Simulation summary

ordered Hf0.5Ti0.5Si (space group #11) by optB86b-vdW (remark: doubtful: it includes the strain energy of another functional's geometry) -> formation energy -0.78 eV/atom